With LAK ΔSCF on r2SCAN geometries, we obtain for a Ga atom (neighbours O at 1.82, 1.82, 1.85 and 1.87 Å; nearest metal Ga at 3.15 Å) in amorphous In-Ga-Zn oxide (In:Ga:Zn = 3:2:1) (defect-free, quenched sample 6) (remark: not checked against measurements; a learned potential made the glass) a core-level Ga 2p binding-energy shift (relative to its element's mean in the defect-free film) of -0.24 eV.

Calculations on a Ga atom (neighbours O at 1.88, 1.92, 1.94 and 2.00 Å; H at 1.61 Å; nearest metal Ga at 2.99 Å; 1.61 Å from the defect) at an O vacancy holding one H (charge -1; as H on metal; the missing O was bonded to 1 In, 2 Ga and 1 Zn; nearest metals In at 1.6 Å, Ga at 2.0 Å, Ga at 2.1 Å, Zn at 2.7 Å and Ga at 3.5 Å) in amorphous indium gallium zinc oxide with an atomic ratio of In:Ga:Zn = 2:3:1 with HSE06 ΔSCF on r2SCAN geometries (remark: not checked against measurements; a learned potential made the glass; it may ionize in a larger cell; metals trap two of the electrons, and in HSE06 such forms are almost never as stable as charge +1; without the cell's charged background, about 0.2 eV higher per unit of positive charge) yield a core-level Ga 2p binding-energy shift (relative to its element's mean in the defect-free film) of -0.36 eV.

With HSE06 ΔSCF, we obtain for a Ga atom (bonded to 3 N at 2.05 to 2.08 Å and 1 Hf at 2.96 Å; 3.8 Å from the defect's centre; 0.6 Å into the GaN from the interface at the Ga face (0001) of GaN) at an O vacancy (charge 0; 2.5 Å into the amorphous HfO2 from the interface at the Ga face (0001) of GaN) in a stack of HfO2/GaN(0001) (remark: atoms' shifts narrowly missed their lab check; one small model of the interface; atoms move off their sites) a core-level Ga 2p binding-energy shift (relative to the same atom without the defect) of -1.16 eV.

Calculations on a Ga atom (with a share of the trapped electrons; neighbours O at 1.87, 1.89 and 1.95 Å; nearest metal Ga at 2.43 Å; 1.6 Å from the defect) at an O vacancy holding one H (charge -1; as H on metal; the missing O was bonded to 3 Ga and 1 Zn; nearest metals Ga at 1.6 Å, Ga at 1.7 Å, Ga at 2.3 Å, Zn at 2.6 Å and Ga at 3.4 Å) in amorphous Ga-Zn oxide (Ga:Zn = 5:1) with r2SCAN ΔSCF (remark: not checked against measurements; a learned potential made the glass; metals trap two of the electrons; without the cell's charged background, about 0.2 eV higher per unit of positive charge) yield a core-level Ga 2p binding-energy shift (relative to its element's mean in the defect-free film) of -0.68 eV.

With r2SCAN ΔSCF, we obtain for a Ga atom (neighbours O at 1.83, 1.88 and 1.88 Å; H at 1.63 Å; nearest metal Ga at 3.14 Å; 1.63 Å from the defect) at an O vacancy holding two H (charge 0; as two H on metals; the missing O was bonded to 2 In and 1 Ga; nearest metals In at 1.8 Å, Ga at 2.0 Å, In at 2.9 Å, Zn at 3.1 Å and In at 3.3 Å) in amorphous indium gallium zinc oxide with an atomic ratio of In:Ga:Zn = 3:1:1 (remark: not checked against measurements; a learned potential made the glass; includes a lasting rearrangement of the glass) a core-level Ga 2p binding-energy shift (relative to its element's mean in the defect-free film) of 0.40 eV.

With HSE06 ΔSCF, we obtain for a Ga atom (bonded to 3 N at 1.86 to 1.88 Å; 2.0 Å from the defect's centre; 4.1 Å into the GaN from the interface at the Ga face (0001) of GaN) at interstitial H (charge +1; 2.2 Å into the GaN from the interface at the Ga face (0001) of GaN) in a stack of Al2O3 on GaN(0001) (remark: atoms' shifts narrowly missed their lab check; one small model of the interface; the glass has partly ordered) a core-level Ga 2p binding-energy shift (relative to the same atom without the defect) of 1.20 eV.

With LAK ΔSCF on r2SCAN geometries, we obtain for a Ga atom (neighbours O at 1.86, 1.92, 1.93 and 2.15 Å; H at 1.54 Å; nearest metal Ga at 3.04 Å; 1.54 Å from the defect) at interstitial H (charge -1; as H on metal; nearest metals Ga at 1.5 Å, Ga at 2.3 Å, Ga at 2.9 Å, Ga at 3.3 Å and In at 3.4 Å) in amorphous InGaO_x (In/Ga = 1/5) (remark: not checked against measurements; a learned potential made the glass; usually not the lowest form at this charge; without the cell's charged background, about 0.2 eV higher per unit of positive charge) a core-level Ga 2p binding-energy shift (relative to its element's mean in the defect-free film) of -0.48 eV.

With HSE06 ΔSCF on r2SCAN geometries, we obtain for a Ga atom (neighbours O at 1.84, 1.92, 1.95 and 2.11 Å; H at 1.66 Å; nearest metal Ga at 2.86 Å; 1.66 Å from the defect) at interstitial H (charge -1; as H on metal; nearest metals Ga at 1.7 Å, Zn at 1.9 Å, Ga at 2.5 Å, Ga at 2.6 Å and Ga at 3.2 Å) in amorphous indium gallium zinc oxide with an atomic ratio of In:Ga:Zn = 1:4:1 (remark: not checked against measurements; a learned potential made the glass; usually not the lowest form at this charge; without the cell's charged background, about 0.2 eV higher per unit of positive charge) a core-level Ga 2p binding-energy shift (relative to its element's mean in the defect-free film) of -0.57 eV.

Calculations on a Ga atom (with a share of the trapped electrons; neighbours O at 1.85, 1.87 and 1.87 Å; nearest metal Zn at 2.48 Å; 1.28 Å from the defect) at an O vacancy (charge 0; the missing O was bonded to 2 Ga and 2 Zn; nearest metals Ga at 1.3 Å, Zn at 1.8 Å, Zn at 2.0 Å, Ga at 2.4 Å and Ga at 3.2 Å) in amorphous indium gallium zinc oxide with an atomic ratio of In:Ga:Zn = 1:2:1 with LAK ΔSCF on r2SCAN geometries (remark: not checked against measurements; a learned potential made the glass; includes a lasting rearrangement of the glass) yield a core-level Ga 2p binding-energy shift (relative to its element's mean in the defect-free film) of -0.32 eV.

With HSE06 ΔSCF on r2SCAN geometries, we obtain for a Ga atom (with a share of the trapped electrons; neighbours O at 1.95, 1.98, 2.05 and 2.15 Å; nearest metal Zn at 2.75 Å; 1.56 Å from the defect) at an O vacancy with one H 3.0 Å away (charge -1; as H on metal; the missing O was bonded to 1 Ga and 2 Zn; the metals nearest to the vacant site are Ga at 1.6 Å, Zn at 1.7 Å, Zn at 2.0 Å, Zn at 3.0 Å and Zn at 3.2 Å) in amorphous In-Ga-Zn oxide (In:Ga:Zn = 5:1:3) (remark: not checked against measurements; a learned potential made the glass; it may ionize in a larger cell; metals trap two of the electrons, and in HSE06 such forms are almost never as stable as charge +1; without the cell's charged background, about 0.2 eV higher per unit of positive charge) a core-level Ga 2p binding-energy shift (relative to its element's mean in the defect-free film) of -0.19 eV.

Calculations on a Ga atom (with a share of the trapped electrons; neighbours O at 1.89, 1.90 and 1.91 Å; nearest metal In at 2.66 Å; 1.63 Å from the defect) at an O vacancy holding one H (charge -1; as H on metal; the missing O was bonded to 1 In, 1 Ga and 2 Zn; nearest metals In at 1.6 Å, Ga at 1.6 Å, Zn at 2.5 Å, Ga at 2.9 Å and Zn at 2.9 Å) in amorphous indium gallium zinc oxide with an atomic ratio of In:Ga:Zn = 1:1:2 with HSE06 ΔSCF on r2SCAN geometries (remark: not checked against measurements; a learned potential made the glass; metals trap two of the electrons, and in HSE06 such forms are almost never as stable as charge +1; without the cell's charged background, about 0.2 eV higher per unit of positive charge) yield a core-level Ga 2p binding-energy shift (relative to its element's mean in the defect-free film) of -0.59 eV.

Calculations on a Ga atom (neighbours O at 1.83, 1.88 and 1.89 Å; H at 1.62 Å; nearest metal Zn at 2.82 Å; 1.62 Å from the defect) at an O vacancy holding one H (charge -1; as H on metal; the missing O was bonded to 1 Ga and 3 Zn; nearest metals Ga at 1.8 Å, Zn at 2.1 Å, Zn at 2.2 Å, Zn at 2.8 Å and Zn at 3.2 Å) in amorphous Ga-Zn oxide (Ga:Zn = 1:2) with r2SCAN ΔSCF (remark: not checked against measurements; a learned potential made the glass; metals trap two of the electrons, and in HSE06 such forms are almost never as stable as charge +1; without the cell's charged background, about 0.2 eV higher per unit of positive charge) yield a core-level Ga 2p binding-energy shift (relative to its element's mean in the defect-free film) of 0.20 eV.

With r2SCAN ΔSCF, we obtain for Ir_Ga in CuAu-I ordered As2GaIn (In and Ga in alternate (001) planes (the real alloy is mostly random), charge +2, atom: Ga with 4 As at 2.46 to 2.56 Å, 4.2 Å from the defect) (remark: such values missed their lab check, which had only other elements; one k-point can split like atoms by about 0.3 eV) a core-level Ga 2p binding-energy shift (relative to the perfect crystal) of 0.30 eV, an initial-state part of the Ga 2p shift (relative to the perfect crystal) of 0.37 eV and a final-state (screening) part of the Ga 2p shift (relative to the perfect crystal) of -0.07 eV.

Calculations on a Ga atom (with a share of the trapped electrons; neighbours O at 1.86, 1.88 and 1.96 Å; nearest metal Zn at 2.46 Å; 1.83 Å from the defect) at an O vacancy holding one H (charge -1; as H on metal; the missing O was bonded to 1 Ga and 2 Zn; nearest metals Zn at 1.4 Å, Ga at 1.8 Å, Zn at 2.0 Å, Zn at 3.4 Å and In at 3.6 Å) in amorphous indium gallium zinc oxide with an atomic ratio of In:Ga:Zn = 1:1:4 with HSE06 ΔSCF on r2SCAN geometries (remark: not checked against measurements; a learned potential made the glass; it may ionize in a larger cell; metals trap two of the electrons, and in HSE06 such forms are almost never as stable as charge +1; without the cell's charged background, about 0.2 eV higher per unit of positive charge) yield a core-level Ga 2p binding-energy shift (relative to its element's mean in the defect-free film) of -1.36 eV.

Calculations on a Ga atom (with a share of the trapped electrons; neighbours O at 1.91, 1.94, 1.96 and 2.05 Å; nearest metal Zn at 2.59 Å; 1.55 Å from the defect) at an O vacancy (charge 0; the missing O was bonded to 2 Ga and 1 Zn; nearest metals Zn at 1.5 Å, Ga at 1.6 Å, Ga at 1.8 Å, Ga at 3.1 Å and Ga at 3.3 Å) in amorphous GaZnO_x (Ga/Zn = 2/1) with r2SCAN ΔSCF (remark: not checked against measurements; a learned potential made the glass) yield a core-level Ga 2p binding-energy shift (relative to its element's mean in the defect-free film) of -0.44 eV.

Calculations on a Ga atom (with a share of the trapped electrons; neighbours O at 1.88, 1.91 and 2.06 Å; nearest metal In at 2.65 Å; 1.59 Å from the defect) at an O vacancy with one H 2.9 Å away (charge -1; as H on metal; the missing O was bonded to 2 In, 1 Ga and 1 Zn; the metals nearest to the vacant site are Ga at 1.6 Å, In at 1.9 Å, Zn at 2.3 Å, In at 2.3 Å and Zn at 3.0 Å) in amorphous indium gallium zinc oxide with an atomic ratio of In:Ga:Zn = 2:1:1 with HSE06 ΔSCF on r2SCAN geometries (remark: not checked against measurements; a learned potential made the glass; it may ionize in a larger cell; metals trap two of the electrons, and in HSE06 such forms are almost never as stable as charge +1; without the cell's charged background, about 0.2 eV higher per unit of positive charge) yield a core-level Ga 2p binding-energy shift (relative to its element's mean in the defect-free film) of -0.43 eV.

With PBEsol ΔSCF on r2SCAN geometries, we obtain for the Zn_Ga–S_O pair in β-gallium sesquioxide (charge -1, on the O site with 3 Ga at 1.84 to 1.94 Å and the Ga site with 4 O at 1.84 to 1.87 Å, atom: Ga with 5 O at 1.94 to 2.13 Å and 1 S at 2.25 Å, 2.3 Å from the defect) (remark: such values missed their lab check, which had only other elements) a core-level Ga 2p binding-energy shift (relative to the same site in the perfect crystal) of -0.38 eV and a core-level Ga 2p binding-energy shift (relative to the mean over Ga's sites in the perfect crystal) of -0.44 eV.

With HSE06 ΔSCF on r2SCAN geometries, we obtain for the nearest metal to an H on metal at an O vacancy holding two H (charge 0) in amorphous GaZnO_x (Ga/Zn = 1/5) (remark: not checked against measurements; a learned potential made the glass; most sites include a lasting rearrangement of the glass) a core-level Ga 2p binding-energy shift (relative to its element's mean in the defect-free film, mean over 6 sites where that is Ga) of 0.08 eV, a core-level Ga 2p binding-energy shift (relative to its element's mean in the defect-free film, lowest of 6 sites where that is Ga) of -0.12 eV, a core-level Ga 2p binding-energy shift (relative to its element's mean in the defect-free film, highest of 6 sites where that is Ga) of 0.45 eV, a scatter (1σ) of the core-level Ga 2p binding-energy shift (over 6 sites where that is Ga) of 0.22 eV, a core-level Zn 2p binding-energy shift (relative to its element's mean in the defect-free film, mean over 10 sites where that is Zn) of 0.29 eV and a core-level Zn 2p binding-energy shift (relative to its element's mean in the defect-free film, lowest of 10 sites where that is Zn) of -0.18 eV.

With HSE06 ΔSCF on r2SCAN geometries, we obtain for the Te_As–Ga_As pair in cubic gallium monoarsenide (charge -1, atom: Ga with 4 Ga at 2.35 to 2.36 Å, part of the defect) (remark: such values missed their lab check, which had only other elements; one k-point can split like atoms by about 0.3 eV) a core-level Ga 2p binding-energy shift (relative to the perfect crystal) of -2.05 eV.

Calculations on a Ga atom (bonded to 3 N at 1.96 to 2.00 Å; 1.9 Å from the defect's centre; 6.1 Å into the Al0.25Ga0.75N from the interface at the N face (000-1) of GaN) at an N vacancy (charge 0; spin moment 1 μB; 6.1 Å into the Al0.25Ga0.75N from the interface at the Ga face (0001) of GaN) in a stack of pseudomorphic Al0.25Ga0.75N on GaN(0001) with PBEsol ΔSCF on HSE06 geometries (remark: atoms' shifts narrowly missed their lab check; one small model of the interface; the alloy is an ordered stand-in; the mean of any spin-split line) yield a core-level Ga 2p binding-energy shift (relative to the same atom without the defect) of -0.30 eV.

Calculations on the N_O–Ga_Al pair in α-aluminum(III) oxide (R-3c, no. 167) (charge +3, atom: Ga with 5 O at 1.82 to 2.12 Å, part of the defect) with HSE06 ΔSCF on r2SCAN geometries (remark: such values missed their lab check, which had only other elements) yield a core-level Ga 2p binding-energy shift (relative to Ga on Al's site at charge 0) of 1.45 eV.

Calculations on a Ga atom (neighbours O at 1.80, 1.92 and 1.92 Å; H at 1.55 Å; nearest metal Ga at 2.85 Å; 1.55 Å from the defect) at an O vacancy holding one H (charge -1; as H on metal; the missing O was bonded to 2 In and 1 Ga; nearest metals In at 1.9 Å, In at 1.9 Å, Ga at 1.9 Å, In at 3.3 Å and Ga at 3.5 Å) in amorphous In-Ga oxide (In:Ga = 1:2) with HSE06 ΔSCF on r2SCAN geometries (remark: not checked against measurements; a learned potential made the glass; metals trap two of the electrons, and in HSE06 such forms are almost never as stable as charge +1; without the cell's charged background, about 0.2 eV higher per unit of positive charge) yield a core-level Ga 2p binding-energy shift (relative to its element's mean in the defect-free film) of -0.05 eV.

Calculations on a Ga atom (neighbours O at 1.87, 1.93, 1.96 and 1.96 Å; H at 1.73 Å; nearest metal Ga at 3.03 Å; 1.72 Å from the defect) at interstitial H (charge -1; as H on metal; nearest metals Ga at 1.7 Å, In at 2.3 Å, Ga at 2.9 Å, Ga at 3.2 Å and In at 3.3 Å) in amorphous InGaO_x (In/Ga = 3/1) with r2SCAN ΔSCF (remark: not checked against measurements; a learned potential made the glass; usually not the lowest form at this charge; without the cell's charged background, about 0.2 eV higher per unit of positive charge) yield a core-level Ga 2p binding-energy shift (relative to its element's mean in the defect-free film) of -0.61 eV.

Calculations on a Ga atom (bonded to 4 N at 1.85 to 1.99 Å; 2.5 Å from the defect's centre; 1.6 Å into the GaN from the interface at the N face (000-1) of GaN) at a Si dangling bond (backed by three N) (charge +1; 0.6 Å into the amorphous Si3N4 from the interface at the N face (000-1) of GaN) in a stack of Si3N4 on the polar faces of GaN with HSE06 ΔSCF (remark: atoms' shifts narrowly missed their lab check; one small model of the interface) yield a core-level Ga 2p binding-energy shift (relative to the same atom without the defect) of 0.92 eV.